First-principles data

cubic ZrN(100)/cubic AlAs(110) was studied in r²SCAN+rVV10 with HSE06 band edges (remark: this method failed a lab check: a barrier's change between two metals on one substrate), where its electron barrier equals 0.86 eV and its hole barrier equals 1.12 eV.

Within r²SCAN+rVV10 with HSE06 band edges, cubic ScSb(100)/high-temperature BaGeO3(001) (remark: this method failed a lab check: a barrier's change between two metals on one substrate) is found to have an electron barrier of 0.61 eV and a hole barrier of 4.89 eV.